Task: estimate the hybrid DFT (HSE06) result for SrCa2N2 in P-3m1.
Answer: calculated band-gap energy 2.68 eV

Task: estimate the DFT (r2SCAN) result for double perovskite Sr2YNbO6.
Answer: G-modulus 78 GPa and elastic modulus 198 GPa

Task: estimate the DFT (r2SCAN) result for triclinic CaGe2O5 in P-1.
Answer: ρ 4.85 g/cm3, ΔE vs. competing phases -11 meV per atom and cohesive energy 5.29 eV/atom
In the lab, CaGe2O5 (phase not stated) shows a density of 4.86 g/cm³.

Task: estimate the r2SCAN+U result for V2OF5 in P1.
Answer: ΔHf -3.04 eV/atom

Q: What does DFT (r2SCAN) give for cubic Co2WAl in Fm-3m?
A: The net magnetization is 0.74 μB per atom.

Task: estimate the derived from the RPA on formation and cohesion (on r2SCAN's orbitals) result for rhombohedral BaSnF6 in R-3.
Answer: ΔEf per F atom (RPA) -4.40 eV

Q: What does diffusion Monte Carlo on cohesion (with LDA's fixed nodes, against r2SCAN) give for trigonal CaMg2(PO4)2 in P-3?
A: The cohesive energy correction ΔE_coh from diffusion quantum Monte Carlo is -0.01 eV/atom.

Q: What does DFT (r2SCAN) give for orthorhombic Sr2EuAs4 in Fdd2?
A: The ΔHf is -1.16 eV/atom.